First-principles data

AlB₄Ti [P6/mmm] by r²SCAN, from the optical spectrum => plasma frequency ωp of the free electrons 5.34 eV
HfN₂Sc [R3̄m] by r²SCAN, from the optical spectrum => plasma frequency ωp of the free electrons 6.78 eV
PtSnZn [F4̄3m] by r²SCAN+rVV10, from the optical spectrum => plasma frequency ωp of the free electrons 8.18 eV
GeLi₄Zn₃ [P4̄m2], wavelength: 633, thickness: 10 by PBEsol, from the optical spectrum => plasma frequency ωp of the free electrons 5.82 eV
Mo2Si3 [I4/mmm] by r²SCAN+rVV10, from the optical spectrum => plasma frequency ωp of the free electrons 5.12 eV
PdRu₂Zr₃ [Cmmm], wavelength: 633, thickness: 10 by PBE, from the optical spectrum => plasma frequency ωp of the free electrons 4.55 eV
PScZr [Pnma] by r²SCAN, from the optical spectrum => plasma frequency ωp of the free electrons 2.52 eV
CuLiO₃Ti₂ [P4/mmm], wavelength: 633, thickness: 10 by r²SCAN, from the optical spectrum => plasma frequency ωp of the free electrons 4.31 eV